Calculations on a (101)-oriented tetragonal AuZr surface in P4/nmm, no. 129 (12.2 Å film) with LDA yield an electron work function of 4.78 eV.